Compound & Symmetry & System & Functional & Remark & Result & experiment \\
\hline
MgZn$_4$Se$_5$ & #156 & (10-10) surface & r²SCAN & - & surface formation energy 0.40 J/m2 & - \\
Bi$_2$OS$_2$(001) [P4/nmm] on SrTiO$_3$(100) [Pm-3m] & - & - & r2SCAN+rVV10 & - & ideal work of separation (W$_{sep}$) 1.19 J/m2; shortest distance across the interface 2.62 Å; interface dipole potential 0.256 eV & - \\
2D heterostructure SnS$_2$/GeSe & - & - & r2SCAN+rVV10 & unreliable, as it has next to no gap & E$_{bind}$ 17.2 meV/Å^2; vertical distance between the layers 3.27 Å; interface dipole energy 0.411 eV & - \\
CuAlSe$_2$(110) [I-42d] on SrN$_2$O$_6$(110) [Pa-3] & - & - & r2SCAN+rVV10 & - & ideal work of separation (W$_{sep}$) 0.427 J/m2; shortest distance across the interface 1.88 Å; interface dipole potential 1.25 eV & - \\
Rb$_2$CaH$_4$(001) [I4/mmm]/TiO$_2$(100) [P4$_2$/mnm] junction & - & - & r2SCAN+rVV10 with HSE06 band edges & - & valence-band offset (Rb$_2$CaH$_4$ minus TiO$_2$) 2.41 eV; conduction-band offset (Rb$_2$CaH$_4$ minus TiO$_2$) 3.46 eV & - \\
monolayer WSi$_2$N$_4$/NiAl(110) & - & - & r2SCAN+rVV10 with HSE06 band edges & this method failed a lab check: a barrier's change between two contacts, against spectra & Φ$_{Bn}$ 1.64 eV; Φ$_{Bp}$ 1.05 eV & - \\
ZrW$_2$(111) [Fd-3m] on Mg(0001) [P6$_3$/mmc] & - & - & r2SCAN+rVV10 & - & ideal work of separation (W$_{sep}$) 3.64 J/m2; shortest distance across the interface 2.92 Å; contact potential difference 1.13 eV & - \\
AlAs(100) [F-43m] with an Al(100) [Fm-3m] overlayer, coincidence cell 2 & - & - & r2SCAN+rVV10 with HSE06 band edges & this method failed a lab check: a barrier's change between two metals on one substrate & Φ$_{Bn}$ 0.938 eV; Φ$_{Bp}$ 1.04 eV & Al on AlAs: Schottky barrier for electrons 0.85 eV (film, (100) face, n-type, MBE-grown (3x2) starting surface, I-V), Schottky barrier for holes 1.4 eV \\